{"compound": "Pd9Hf3K2As3P4", "space_group": "No. 174", "system": "(11-20) surface plane", "method": "r²SCAN+rVV10", "remark": "perhaps lowered by a distortion", "surface energy σ [J/m2]": 1.13}
{"compound": "FeGa4 intermetallic", "space_group": "No. 229", "system": "(110) surface plane", "method": "r2SCAN", "surface energy σ [J/m2]": 1.13}
{"compound": "La3CSb", "space_group": "Pnma", "system": "(101) surface", "method": "r2SCAN", "surface energy σ [J/m2]": 0.79}
{"compound": "ordered Ba1.5Sr0.5Ge", "space_group": "No. 189", "system": "(0001) surface plane", "method": "r2SCAN", "surface energy σ [J/m2]": 0.50}